Simulation summary

[r2SCAN+rVV10] non-crystalline SiO2 with 4.1 surface OH groups per square nanometer, reaction O-H* + MoOF4 → O-MoOF3* + HF, 1.45 nm² cell (remark: one patch of a glass that a learned potential made; the slab has a lower form): H–F separation at the saddle point for the bond that forms = 1.41 angstrom, Mo–O separation at the saddle point for the bond that forms = 2.06 angstrom, dTS(O–H) of the bond cleaved in the reaction = 1.03 angstrom, dTS(Mo–F) of the bond cleaved in the reaction = 2.05 angstrom, lower limit on the imaginary-mode wavenumber at the TS = 375 1/cm, ZPE(TS) − ZPE(separated reactants) = -0.08 eV